## HfTi2PtS8 (space group C2/m, #12)
DFT-PBEsol results
remark: doubtful: the gap is so narrow that the bands may be crossed or inverted
calculated lowest direct band-gap energy E_dir: 0.142 eV

## InCuSn (space group F-43m, #216)
DFT-r2SCAN results
formation enthalpy: 0.0 eV atom⁻¹

## TaAl (space group P2_13, #198), on the lattice of TaSi
DFT (LDA) results
near-Fermi-level density of states (DOS, window half-width ≈ 0.2 eV): 0.726 states/eV per atom

## Lu4SnC2Bi (space group P-6m2)
HSEsol results
remark: without LO-TO splitting
highest optical phonon frequency at Γ: 522 1/cm

## BaC2 (space group C2/c)
DFT-HSE06 results
calculated VBM–CBM gap: 3.1 eV

## LuZn2In (space group Fm-3m, #225)
r2SCAN+SOC results
formation enthalpy: -0.3 eV atom⁻¹

## WRuIr2 (space group P4/mmm, #123)
MS2 results
remark: doubtful: it includes the strain energy of another functional's geometry
formation enthalpy: -0.3 eV atom⁻¹

## VMoF6 (space group R-3, #148)
AM05 results
remark: doubtful: it includes the strain energy of another functional's geometry
formation enthalpy: -2.4 eV atom⁻¹

## ZnSc4P4S (space group R3m, #160)
GW (G0W0 from r2SCAN) results
calculated VBM–CBM gap: 2.3 eV

## BaLa3 (space group P4/mmm, #123)
DFT-PBEsol results
bulk modulus B0: 21 GPa

## TiRuPdGa (space group I-4m2, #119), on the lattice of ZrRuPdGa
PBEsol+SOC results
calculated VBM–CBM gap: 0.0 eV

## In7N3As3Sb (space group Imm2), -1.6% uniaxial strain along [001]
DFT-r2SCAN results
remark: without LO-TO splitting
highest optical phonon frequency at Γ: 486 1/cm